DFT results

* LaMn2Si2 (lanthanum manganese silicide) (#139): r²SCAN shear modulus 68 GPa, Young's modulus 161 GPa
* intermetallic LaIrSn (#189): r²SCAN shear modulus 39 GPa, Young's modulus 106 GPa
* Mn5W(PO4)6 (#1): r2SCAN+U shear modulus 38 GPa, Young's modulus 101 GPa
* Cu3NiCr8S16 (copper nickel chromium sulfide) (#160): r²SCAN shear modulus 37 GPa, Young's modulus 97 GPa
* Tb5AsS5 (#12): r²SCAN shear modulus 49.4 GPa, Young's modulus 123 GPa
* Zr5Ru19P12 (zirconium ruthenium phosphide) (#189): r²SCAN shear modulus 93 GPa, Young's modulus 249 GPa
* Ti6ON (#163): r²SCAN shear modulus 102 GPa, Young's modulus 254 GPa
* YTh2B6C3 (P6/mmm): r²SCAN shear modulus 137 GPa, Young's modulus 328 GPa
* Cu2GeSe2S (#36): r²SCAN shear modulus 32 GPa, Young's modulus 83.1 GPa
* LaAgNb2O7 (lanthanum silver niobium oxide) (#119): r²SCAN shear modulus 30 GPa, Young's modulus 83 GPa
* LiNb2O5 (lithium niobium oxide) (#1): r²SCAN shear modulus 60 GPa, Young's modulus 156 GPa
* MnRuGa2 (P4/mmm): r²SCAN shear modulus 63 GPa, Young's modulus 167 GPa
* NiMnIn2O6 (nickel manganese indium oxide) (#14): r2SCAN+U shear modulus 87 GPa, Young's modulus 227 GPa
* intermetallic ScIn7 (#225): r²SCAN shear modulus 7 GPa, Young's modulus 20 GPa
* CaLaFeWO6 (#7): r2SCAN+U shear modulus 57 GPa, Young's modulus 151 GPa
* NiTa2O6 (nickel tantalum oxide) (#136): r²SCAN shear modulus 95 GPa, Young's modulus 247 GPa